Computed values

a-InGaZnO4 (cooling rate 270 K/ps), O atom (bonded to 2 In and 2 Zn; 3.92 Å from the defect) at interstitial H (charge -1; as H on metal; nearest metals Ga at 1.7 Å, Ga at 1.8 Å, Ga at 2.5 Å, In at 2.8 Å and Ga at 3.2 Å) | HSE06 on r2SCAN geometries (remark: such values missed their lab check; a learned potential made the glass; usually not the lowest form at this charge; includes a lasting rearrangement of the glass; the sign means little, as η is near 1) | ¹⁷O quadrupole coupling constant (C_Q) 2.29 MHz